DFT results

At the r2SCAN meta-GGA level, MgPd₂Al (331) [Fm3̄m] shows a surface energy γ of 1.39 J/m^2.
At the r2SCAN+U level, TiV₁₉O₂₀ [P1̄] shows a shear modulus of 94 GPa and an elastic modulus of 241 GPa.
According to r2SCAN+rVV10, TiNb₃S₆ [Pm] has a calculated energy band gap of 0.00 eV.
At the r2SCAN+U level, NiSbAsO₄ [Pmc2₁] shows a shear modulus of 28 GPa and an elastic modulus of 73 GPa.
At the r2SCAN meta-GGA level, Hf₄Ge₂N₃ [P3̄m1] shows a volume per atom of 14.2 Å3/atom.
At the r2SCAN0 level, LiMgSbO₄ [I4̄] shows a calculated energy band gap of 5.87 eV.
According to r2SCAN meta-GGA, BaPt₄CdB₂ [I4̄2m] has a formation energy per atom of -0.57 eV per atom.
According to r2SCAN+U, CsRb₂MoO₅ [I4/mcm] has a mass density of 4.13 g/cm³ and an energy relative to competing phases of 65 meV per atom.
According to r2SCAN meta-GGA, In₂Hf₈N₉ [R3̄m] has a magnetization M of 0.00 Bohr magnetons per atom.
According to r2SCAN+rVV10, PbSb₃(N₃)₁₂ [P1] has a formation energy per atom of 0.57 eV per atom.
According to HSE06 with spin-orbit coupling, Bi2Se2S [R-3m] has a calculated energy band gap of 0.13 eV.
At the HSE06 hybrid DFT level, AgGaV2O7 [P21/c] shows a calculated energy band gap of 4.26 eV.